rev-vdW-DF2 gives Nb_Mo–H_ad defect pair in a free-standing trigonal-prismatic (2H) MoS2 monolayer (remark: the same atoms are lower as another defect; a lower bound, as the guest's own compounds aren't counted; not checked against measurements) a neutral-state formation energy ΔH_f (Mo-rich limit, Nb in equilibrium with bcc Nb and H with H2 gas) of -0.09 eV and a neutral-state formation energy ΔH_f (S-rich limit, Nb in equilibrium with bcc Nb and H with H2 gas) of -2.77 eV. r²SCAN+rVV10 predicts that Sb substitutional at the W site of freestanding single-layer 2H-WSe2 (remark: not checked against measurements) has a formation energy when neutral (from solid Sb and bcc W) of 4.64 eV. HSE06 gives CN on Se's site in free-standing monolayer 2H-MoSe2 (remark: not checked against measurements) a formation energy when neutral (from graphite, N2 gas and solid Se) of 3.56 eV. rev-vdW-DF2 predicts that free-standing 2H-WS2 monolayer with an B interstitial inside the layer (remark: the same atoms are lower as another defect; not checked against measurements) has a neutral-defect formation energy with μ_B from α-B of 4.15 eV.